Calculated properties

Within HSE, the arsenic interstitial (As_i) in h-BN (P6_3/mmc, #194) (remark: a lower state may be missing; the host's gap may be too narrow; this method missed its lab check) is found to have a transition level above valence band (+2/+1) of 0.75 eV, a transition level below conduction band (+2/+1) of 4.76 eV, a transition level above valence band (+1/0) of 2.20 eV, a transition level below conduction band (+1/0) of 3.31 eV, a transition level above valence band (0/-1) of 3.19 eV and a transition level below conduction band (0/-1) of 2.33 eV.

Within ωB97X-D3(BJ), the gas-phase oxidative addition Mo(CH2CHCH2)Cp(CO) + H2O → MoH(CH2CHCH2)Cp(OH)(CO) is found to have a reaction entropy at 298 K and 1 bar of -166.3 J/(mol K) and a zero-point contribution to the reaction enthalpy of 8.3 kJ/mol.